Calculated properties

At the r2SCAN meta-GGA level, BaCaAl4O8 (Pm) (-2.25% biaxial strain in the (100) plane) (remark: doubtful: two programs disagree under PBEsol) shows a strain energy of 11.28 meV atom⁻¹. According to r2SCAN meta-GGA, As4CaGa2Sr2 (C2/m) (-2.4% equibiaxial strain in (001)) has a strain energy of 10.05 meV atom⁻¹ and an avg. in-plane stress (+ = tension) of -2.699 GPa. According to GGA-PBEsol, La2NbO8Ta (C2) (-0.75% equibiaxial strain in (100)) has a strain energy of 1.042 meV atom⁻¹ and an avg. in-plane stress (+ = tension) of -1.604 GPa. At the PET-MAD-S 1.6 (machine-learned potential) level, Ag3As2CsRb2 (R-3m) (-3% equibiaxial strain in (0001)) shows a strain energy of 6.645 meV atom⁻¹ and an avg. in-plane stress (+ = tension) of -1.213 GPa. According to GGA-PBEsol, Au2Mg3Zn (Cmmm) (under uniaxial strain of -2% in the [010] direction) has a strain energy of 1.971 meV atom⁻¹ and a uniaxial stress (tension positive) of -1.683 GPa. At the MACE-MPA-0 (machine-learned potential) level, Na2O4ScTi (P2/m) (+2.4% equibiaxial strain in (001)) shows a strain energy of 9.593 meV atom⁻¹ and an avg. in-plane stress (+ = tension) of 5.373 GPa. According to r2SCAN meta-GGA, Ag4Zn2SnSiO8 (P1) (-2.4% biaxial strain in the (100) plane, other dimensions held) has a strain energy of 12.78 meV atom⁻¹ and an avg. in-plane stress (+ = tension) of -6.059 GPa. According to r2SCAN meta-GGA, Al10Cu2MoW3 (P4/mmm) (-0.5% equibiaxial strain in (001)) has a strain energy of 0.950 meV atom⁻¹ and an avg. in-plane stress (+ = tension) of -2.021 GPa. At the PET-OMAD-S (machine-learned potential) level, CsCuF6 (R-3) (+1.5% biaxial strain in (10-10), no Poisson relaxation) shows a strain energy of 0.776 meV atom⁻¹ and an avg. in-plane stress (+ = tension) of 0.476 GPa. According to HSE06 hybrid DFT, Chevrel-phase Mo3Te4 (+1.6% biaxial strain in (11-20), no Poisson relaxation) has a strain energy of 3.283 meV atom⁻¹ and an avg. in-plane stress (+ = tension) of 1.208 GPa. According to MACE-MPA-0+D3(BJ) (machine-learned potential), Bi4GeSnTe8 (Cm) (under uniaxial strain of -1.5% in the [010] direction) has a strain energy of 0.828 meV atom⁻¹ and a uniaxial stress (tension positive) of -0.544 GPa. According to MACE-MPA-0+D3(BJ) (machine-learned potential), C8H14O4 (P1) (+1% equibiaxial strain in (010)) (remark: doubtful: it relaxed to a cell whose proportions differ from the given one's by over 8%) has a strain energy of 0.119 meV atom⁻¹ and an avg. in-plane stress (+ = tension) of 0.210 GPa. According to TPSS, thallium arsenic selenide (R3m) (under uniaxial strain of +2.25% in the [1-100] direction) has a strain energy of 0.412 meV atom⁻¹ and a uniaxial stress (tension positive) of 0.264 GPa. At the PET-OMAD-S (machine-learned potential) level, Nb2Mo5 (C2/m) (-1.5% biaxial strain in the (001) plane) shows a strain energy of 8.569 meV atom⁻¹ and an avg. in-plane stress (+ = tension) of -5.833 GPa. At the MACE-MPA-0 (machine-learned potential) level, Ca2GaIrO6 (C2/m) (-0.75% equibiaxial strain in (010)) shows a strain energy of 1.055 meV atom⁻¹ and an avg. in-plane stress (+ = tension) of -1.937 GPa. At the SOGGA level, Hg3S5Se3Zn5 (P3m1) (-1% equibiaxial strain in (0001)) shows a strain energy of 1.588 meV atom⁻¹ and an avg. in-plane stress (+ = tension) of -1.080 GPa.